crystal	symmetry	system	theory	result
ZrHfCN	P4/mmm	neutral B interstitial defect (B_{i}), relative to the pure elements, supercell of 32 atoms	DFT-PBEsol	formation energy 4.2 eV
Sb2S3	C2/m	two-dimensional structure, 2 monolayers	PBE+D3(BJ)	cleavage energy 0.3 J/m²